DFT results

| compound | symmetry | case | measured | method | result |
|---|---|---|---|---|---|
| FeIn2Se3S | P-1 | - | - | r2SCAN+rVV10 | net magnetic moment 0.00 μB per atom |
| trigonal Ba2TiSiO6 | P-3m1 | - | - | r²SCAN | formation energy -3.12 eV per atom |
| hexagonal Zr2Mn3Ge(10-11) surface | P63/mmc | - | - | r²SCAN | work function 3.51 eV |
| triclinic BiAl3O6 | P-1 | - | - | r2SCAN+rVV10 | formation energy -2.75 eV per atom |
| monoclinic WO2 | - | - | formation enthalpy -590.1 kJ/mol | HSE06 | formation energy -1.88 eV per atom |
| monoclinic ZnAl3O5 | P21/c | - | - | r²SCAN | formation energy -2.90 eV per atom |
| MgMnCo3Ge | P63mc | (10-11) surface | - | r2SCAN+rVV10 | surface energy 2.05 J/m² |
| Ta2VN5 | C2/m | - | - | r²SCAN | volume 12.2 Å³ per atom |
| Ti2MoFe6 | R-3m | (11-20) surface | - | r²SCAN | surface energy 2.60 J/m² |
| rhombohedral Li2SrIn2Ge2 | R-3m | - | - | r²SCAN | density 5.11 g/cm³; energy above competing phases 14 meV/atom; cohesive energy 2.97 eV/atom; states at Fermi level 0.10 per eV per atom |
| orthorhombic Ta4Mn5CoAl2 | Amm2 | - | - | r²SCAN | self-consistent anisotropy field in r2SCAN 21.0 T; self-consistent magnetic hardness κ in r2SCAN 7.04; self-consistent bound on the energy product in r2SCAN 9 kJ/m³; magnetisation μ0M in r2SCAN 0.21 T |
| La3Au5Si2 | Cm | - | - | r²SCAN | formation energy -0.85 eV per atom |